## AuLi$_{2}$AsO$_{4}$ (P$\bar{4}$2m, #111)
DFT-PBEsol results
remark: without LO-TO splitting
highest optical phonon frequency at Γ: 744 cm-1